Simulation summary

Q: What does r2SCAN meta-GGA give for substitutional Zn at the Ir site of the Σ5 (310)[001] symmetric tilt grain boundary in CsCl-type IrAl (lowest-energy site, one solute atom per 0.85 nm²)?
A: The nearest Ir neighbor distance of the Zn solute is 2.48 Å, the nearest Al neighbor distance of the Zn solute is 2.58 Å, the Bader charge on the Zn solute atom is -0.01 e and the atomic volume of the Zn solute (Voronoi) is 15.0 Å³.